Crystal  Space group  Case  Method  Remark  log10 of the diffusion coefficient in m²/s at 100 °C  log10 of the diffusion coefficient in m²/s at 400 °C  log10 of the diffusion coefficient in m²/s at 800 °C  Effective activation energy of diffusivity, −k$_B$ d(ln D)/d(1/T), at 400 °C [eV]  Base-10 logarithm of the Arrhenius prefactor for diffusion in m²/s at 400 °C
Ti$_2$N  P4$_2$/mnm  interstitial iodine diffusion, in the direction of most rapid transport, [001]  RPBE + harmonic transition-state theory on rescaled r²SCAN geometries and vibrations  not checked against measurements; the lowest interstitial has a host atom off its site, which may take a high barrier to reach; in the undisturbed crystal it would dissolve less, bind to vacancies more strongly and perhaps move faster; the small cell strains the interstitial, raising its energy; the small cell strains the saddle, raising its energy; one saddle of the network is mostly a move of host atoms, with an assumed prefactor; most of the impurity would be trapped at vacancies, so a measured diffusivity would be lower; reaching this path from the most stable site may cost more  -13.7  -11.0  -9.8  0.45  -7.7